Task: estimate the r2SCAN meta-GGA result for CoPd5 (Cmmm).
Answer: bulk modulus 180 GPa

Task: estimate the r2SCAN meta-GGA result for Au3Pt9Sb16Y3Zr9 (P1, no. 1).
Answer: bulk modulus 119 GPa